{"formula": "amorphous In-Ga-Zn-O (In:Ga:Zn = 4:2:3)", "case": "O atom (neighbours Ga at 1.84 Å (which has 4 O), Zn at 1.97 Å (4 O), In at 2.19 Å (5 O); 3.22 Å from the defect) at an O vacancy holding one H (charge 0; as H on metal; the missing O was bonded to 2 In and 2 Zn; nearest metals In at 1.9 Å, Zn at 2.2 Å, In at 2.3 Å, Zn at 2.3 Å and In at 3.3 Å)", "xc": "HSE06 on r2SCAN geometries", "remark": "not checked against measurements; a learned potential made the glass; this form is never the stable one in HSE06", "Fermi contact coupling A_iso of ¹⁷O [MHz]": -85.0, "smallest-magnitude principal component of the oxygen-17 hyperfine interaction [MHz]": -70.0, "principal value of A(¹⁷O) with the second-largest magnitude [MHz]": -71.0, "largest-magnitude principal value of the ¹⁷O hyperfine tensor [MHz]": -114}
{"formula": "hcp Co", "sg": "P63/mmc", "case": "Ga on Co's site next to a vacancy of Co, in the lowest form on its migration path", "xc": "RPBE", "remark": "a rival form or path lies close; this method missed its lab check", "Ω_rel [Å3]": -0.4}
{"formula": "isolated O adatom on the clean, W-terminated WC(0001) surface", "xc": "transition-state theory on r2SCAN+rVV10", "remark": "this method missed its lab check on barriers", "Γ_hop per path in the easiest direction at 25 °C [s⁻¹]": 2.5e-05, "Γ_hop per path in the easiest direction at 100 °C [s⁻¹]": 0.087, "Γ_hop per path in the easiest direction at 250 °C [s⁻¹]": 980, "Γ_hop per path in the easiest direction at 400 °C [s⁻¹]": 170000}
{"formula": "t-ZrO2 (101) slab in vacuum (P42/nmc, 6 cation layers)", "case": "indexed on a 3.6 × 3.6 × 5.2 Å cell, with 2 H2O taken up on each face, doped with 1 Sr for Zr and 1 O vacancy per 45 Å² cell, dopants in the second cation layer", "xc": "r2SCAN on r2SCAN+rVV10 geometries", "remark": "not checked against measurements; includes a lasting rearrangement of the host; sensitive to the arrangement of H", "change in vacuum-level offset upon doping (face nearer the dopants minus far face) [eV]": -0.85}
{"formula": "near-interfacial nitrogen vacancy in the Si3N4/Si(001) system", "case": "0.5 Å into the Si from interface 2, at a site bonded to 3 Si", "xc": "HSE06", "remark": "one site in one model; the carrier is trapped on other atoms nearby; its rebonding leaves an atom further out short of a bond; this method missed its lab check", "ΔQ (+1/0) [amu^½ Å]": 2.3}
{"formula": "the gas-phase dissociative ionization e⁻ + ZrH(NHMe)3 → ZrH(NHMe)2⁺ + NHMe + 2 e⁻", "xc": "CCSD(T)//ωB97X-D3(BJ)", "remark": "not checked against measurements", "minimum energy thermochemically required for the reaction at 0 K [eV]": 10.11}
{"formula": "wz-GaN:Zn,Sn with 4.17% Zn and 4.17% Sn as percentages of all cation sites", "case": "stress-free, one quasi-random Ga44Zn2Sn2N48 cell, uniform polarization reversal through the layered hexagonal structure", "xc": "HSE06 on r2SCAN+rVV10 geometries", "remark": "not checked against measurements", "energy barrier for polarization reversal [meV per formula unit]": 462.8}
{"formula": "the transition state of the gas-phase reaction MoCp2 + C6H5OH → MoH(OC6H5)Cp2", "case": "singlet path; second reactant: a molecular model of a phenolic hydroxyl; surface modeled: an oxidised carbon mask, or a resist", "xc": "ωB97X-D3(BJ)", "abs(ν_imag) [1/cm]": 1343, "Σq_Hirshfeld (atoms of reactant 1) [e]": 0.16}
{"formula": "bare Ag(111)", "case": "ordered monolayer of the phosphonic acid C12H24F3O3P (R-PO(OH)2 → RPO3H* + ½ H2, R = 12,12,12-trifluorododecyl)", "xc": "optB88-vdW on rev-vdW-DF2 geometries", "remark": "this kind of calculation missed its lab check", "optimal packing density among 3.47, 3.97 and 4.63 (lowest energy per molecule) [molecules/nm²]": 3.97}
{"formula": "GaAl3P4", "sg": "P-43m", "case": "Bi on Ga's site, an ordered alloy", "xc": "HSE06", "remark": "spin-orbit coupling matters here, and is left out", "(+2/+1) CTL above the VBM [eV]": 0.65, "(+2/+1) CTL below the CBM [eV]": 1.66, "(+1/0) CTL above the VBM [eV]": 1.19, "(+1/0) CTL below the CBM [eV]": 1.11}
{"formula": "cubic carbon", "sg": "Fd-3m, no. 227", "case": "Sn–Al complex (Sn(C)–Al(C)), charge 0, spin 1/2, about Cs symmetry", "xc": "r2SCAN on HSE06 geometries", "spin population summed over all Al atoms [electrons]": 0.02, "spin population summed over all C atoms [electrons]": 0.96, "spin population summed over all Sn atoms [electrons]": 0.02}
{"formula": "vacancy-compensated Ca-doped ZrO2 in the antipolar Pbca structure, 6.25% Ca on cation sites, 3.12% V_O on O sites", "case": "clamped to the polar phase's (001) plane at 0% biaxial strain, in its own lowest orientation, one quasi-random Zr30Ca2O62 cell", "xc": "HSE06 on r2SCAN+rVV10 geometries", "remark": "not checked against measurements", "calculated VBM–CBM gap (counting any defect levels) [eV]": 5.1}
{"formula": "Ga-Zn-O in the amorphous phase (Ga:Zn at. ratio 5:1)", "case": "Ga atom (bonded to 4 O and 1 H; to 4 O without the defect; 1.78 Å from the defect) at an O vacancy holding two H (charge 0; as two H on metals; the missing O was bonded to 3 Ga; nearest metals Ga at 1.7 Å, Ga at 1.9 Å, Ga at 2.0 Å, Ga at 3.2 Å and Zn at 3.2 Å)", "xc": "HSE06 on r2SCAN geometries", "remark": "such values missed their lab check; a learned potential made the glass; includes a lasting rearrangement of the glass", "C_Q(⁷¹Ga) [MHz]": 19.1}
{"formula": "fluorinated (001)-oriented m-HfO2 slab with 7.6 bridge-bonded F atoms per nm²", "case": "Zn atom (bonded to 2 C, and to O of the surface) of intact adsorbed ZnEt2, coverage 0.95 per nm²", "xc": "r2SCAN ΔSCF on r2SCAN+rVV10 geometries", "remark": "not checked against measurements; one of several forms of this termination; the surface is metastable, as it has a lower form", "Zn 2p3/2 binding-energy shift from the gas-phase ZnEt2 reference (Zn bonded to 2 C) [eV]": -1.13, "initial-state part of the Zn 2p3/2 shift (relative to Zn bonded to 2 C in gaseous ZnEt2) [eV]": 0.03, "final-state (screening) part of the Zn 2p3/2 shift (relative to Zn bonded to 2 C in gaseous ZnEt2) [eV]": -1.16}
{"formula": "amorphous Ga-Zn oxide (Ga:Zn = 1:5)", "case": "Ga atom (bonded to 4 O at 1.80 to 1.92 Å), defect-free, quenched sample 3", "xc": "HSE06 on r2SCAN geometries", "remark": "such values missed their lab check; a learned potential made the glass", "C_Q(⁷¹Ga) [MHz]": 13.1}
{"formula": "cubic AlOs", "sg": "Pm-3m, no. 221", "case": "Rh diffusion by exchange with a vacancy, on Os's site, paired with a vacancy of Os", "xc": "optB86b-vdW on r2SCAN geometries", "remark": "not checked against measurements; activation energies built on it missed their lab check", "Em (3D) [eV]": 2.90, "highest saddle-point energy for solute jumps, relative to the most stable solute–vacancy pair [eV]": 2.40}